LMBJ run on Mg2C3 [Pnnm], -1% biaxial strain in the (001) plane (remark: doubtful) finished: hole effective mass (harmonic mean over directions) = 1.443 m0
HSE06 run on Sn3Au6In2Sr4Ge5 [No. 42] finished: theoretical E_g = 0.00 eV
PBEsol run on SnPb2STe2 [P-3m1] (remark: doubtful: the gap is so narrow that the bands may be inverted) finished: hole effective mass (harmonic mean over directions) = 0.095 m0
HSE06 run on Sc2Te3 [Fddd], +0.5% biaxial strain in the (100) plane finished: distance from Te to its farthest first-shell neighbor = 2.962 Å, ε_zz (z normal to the (100) plane) = -0.317 %
r2SCAN+D3(BJ) run on MoSe2 [No. 187] finished: atomic volume = 21.1 Å3/atom
mBEEF run on AlZn2Ba4 [No. 166] (remark: doubtful: it includes the strain energy of another functional's geometry) finished: E_f = -0.10 eV/atom
HISS run on W3HfC2N2 [No. 166] finished: density of states N(E) averaged over approximately E_F ± 0.2 eV = 0.400 states/eV per atom
r2SCAN run on Na2SiMoN4 [No. 82], +1.5% (001) biaxial strain finished: atomic volume = 13.7 Å3/atom
PET-OMAD-S (machine-learned potential) run on In2CaTe4 [No. 97], -3% (001) biaxial strain finished: strain-induced change in total energy = 10.42 meV/atom, average in-plane normal stress (+ tensile, − compressive) = -1.782 GPa
PET-MAD-S 1.6 (machine-learned potential) run on HgAg2SiSe2Te2 [No. 42] finished: atomic volume = 28.8 Å3/atom
PBEsol run on Fe3Mo [No. 59] finished: theoretical E_g = 0.00 eV
HSE03 run on SnPb3S4 [No. 15] finished: theoretical E_g = 0.40 eV